With r2SCAN, we obtain for Fr4Tl5As (I4) an electric field gradient (EFG) Vzz at francium nuclei of 6.56 ×10²¹ V/m², a Fr quadrupolar asymmetry parameter ηQ of 0.73, an electric field gradient (EFG) Vzz at arsenic nuclei of 3.59 ×10²¹ V/m², an As quadrupolar asymmetry parameter ηQ of 0.00, an absolute value of eQV_zz/h at the arsenic nucleus of 27.0 MHz and an As NQR frequency ν_NQR (highest line) of 13.5 MHz.
Calculations on Hf4MnCo3 (Pmmm) with r2SCAN yield an electric field gradient (EFG) Vzz at manganese nuclei of -2.59 ×10²¹ V/m², a Mn quadrupolar asymmetry parameter ηQ of 0.00, an absolute value of eQV_zz/h at the manganese nucleus of 20.6 MHz and a Mn NQR frequency ν_NQR (highest line) of 6.19 MHz.
With r²SCAN+rVV10, we obtain for CaSn₂Se₄ (#63) an electric field gradient (EFG) Vzz at calcium nuclei of 2.61 ×10²¹ V/m², a Ca quadrupolar asymmetry parameter ηQ of 0.38, an absolute value of eQV_zz/h at the calcium nucleus of 2.57 MHz, a Ca NQR frequency ν_NQR (highest line) of 0.543 MHz, an electric field gradient (EFG) Vzz at tin nuclei of -3.18 ×10²¹ V/m² and a Sn quadrupolar asymmetry parameter ηQ of 0.39.
With r2SCAN, we obtain for Rb2(AsF6)Br (C2/m) an electric field gradient (EFG) Vzz at rubidium nuclei of -1.92 ×10²¹ V/m², a Rb quadrupolar asymmetry parameter ηQ of 0.92, an absolute value of eQV_zz/h at the rubidium nucleus of 6.21 MHz, a Rb NQR frequency ν_NQR (highest line) of 3.51 MHz, an electric field gradient (EFG) Vzz at arsenic nuclei of 1.86 ×10²¹ V/m² and an As quadrupolar asymmetry parameter ηQ of 0.06.
Calculations on CaBiRh₂O₆ (#146) with r2SCAN yield an electric field gradient (EFG) Vzz at calcium nuclei of 3.17 ×10²¹ V/m², a Ca quadrupolar asymmetry parameter ηQ of 0.00, an absolute value of eQV_zz/h at the calcium nucleus of 3.13 MHz, a Ca NQR frequency ν_NQR (highest line) of 0.671 MHz, an electric field gradient (EFG) Vzz at bismuth nuclei of 4.89 ×10²¹ V/m² and a Bi quadrupolar asymmetry parameter ηQ of 0.00.
Calculations on Fe₂Al₃ (#139) with r2SCAN yield an electric field gradient (EFG) Vzz at iron nuclei of 0.47 ×10²¹ V/m² and a Fe quadrupolar asymmetry parameter ηQ of 0.25.
Calculations on Cu₂GaTeS₂ (#9) with r2SCAN yield an electric field gradient (EFG) Vzz at gallium nuclei of -3.38 ×10²¹ V/m², a Ga quadrupolar asymmetry parameter ηQ of 0.61, an absolute value of eQV_zz/h at the gallium nucleus of 14.0 MHz, a Ga NQR frequency ν_NQR (highest line) of 7.42 MHz, an electric field gradient (EFG) Vzz at tellurium nuclei of -19.5 ×10²¹ V/m² and a Te quadrupolar asymmetry parameter ηQ of 0.68.
Calculations on La₂Pd₁₂As₇ (#147) with r2SCAN yield an electric field gradient (EFG) Vzz at lanthanum nuclei of -0.24 ×10²¹ V/m², a La quadrupolar asymmetry parameter ηQ of 0.00, an absolute value of eQV_zz/h at the lanthanum nucleus of 1.19 MHz and a La NQR frequency ν_NQR (highest line) of 0.256 MHz.
Calculations on Ca₂PdAg₆ (#12) with r2SCAN yield an electric field gradient (EFG) Vzz at calcium nuclei of -2.41 ×10²¹ V/m², a Ca quadrupolar asymmetry parameter ηQ of 0.28, an absolute value of eQV_zz/h at the calcium nucleus of 2.38 MHz, a Ca NQR frequency ν_NQR (highest line) of 0.505 MHz, an electric field gradient (EFG) Vzz at palladium nuclei of 15.4 ×10²¹ V/m² and a Pd quadrupolar asymmetry parameter ηQ of 0.62.
With r²SCAN+rVV10, we obtain for Cs₂RbAg₂Br₇ (#139) an electric field gradient (EFG) Vzz at cesium nuclei of -0.38 ×10²¹ V/m², a Cs quadrupolar asymmetry parameter ηQ of 0.00, an absolute value of eQV_zz/h at the cesium nucleus of 0.032 MHz, a Cs NQR frequency ν_NQR (highest line) of 0.007 MHz, an electric field gradient (EFG) Vzz at rubidium nuclei of -0.05 ×10²¹ V/m² and a Rb quadrupolar asymmetry parameter ηQ of 0.00.
Calculations on MoNi₆Zn (#25) with r2SCAN yield an electric field gradient (EFG) Vzz at molybdenum nuclei of -2.37 ×10²¹ V/m², a Mo quadrupolar asymmetry parameter ηQ of 0.61, an absolute value of eQV_zz/h at the molybdenum nucleus of 1.26 MHz, a Mo NQR frequency ν_NQR (highest line) of 0.356 MHz, an electric field gradient (EFG) Vzz at zinc nuclei of 0.50 ×10²¹ V/m² and a Zn quadrupolar asymmetry parameter ηQ of 0.62.
Calculations on Nb₆CoAs₂ (#189) with r2SCAN yield an electric field gradient (EFG) Vzz at cobalt nuclei of -2.32 ×10²¹ V/m², a Co quadrupolar asymmetry parameter ηQ of 0.00, an absolute value of eQV_zz/h at the cobalt nucleus of 23.5 MHz, a Co NQR frequency ν_NQR (highest line) of 5.04 MHz, an electric field gradient (EFG) Vzz at arsenic nuclei of 1.42 ×10²¹ V/m² and an As quadrupolar asymmetry parameter ηQ of 0.00.